crystal & space group & method & density of states within about 0.2 eV of the Fermi level [states/eV per atom] & spin polarisation near the Fermi level [%] & largest spin moment on one atom [μB] \\
\hline
Fe$_4$CoNi$_3$ & I4/mmm, tetragonal & PW91 & 0.875 & -27.05 & 2.509 \\